| compound | space group | system | method | remark | result |
|---|---|---|---|---|---|
| HfTaCN | P4/mmm, no. 123 | - | DFT-LDA | - | computed Eg 0.00 eV |
| BeHgZnTe3 | P3m1 | - | DFT-LDA | - | average electron effective mass 0.06 m_e |
| MgZnO₂ | R3̄m, no. 166 | under biaxial strain of +1.5% in the (0001) plane | GGA-PBEsol | - | out-of-plane strain normal to (0001) -0.924 % |
| orthorhombic FeS₂ | - | under 5 GPa | GLLB-SC | doubtful | average electron effective mass 1.59 m_e |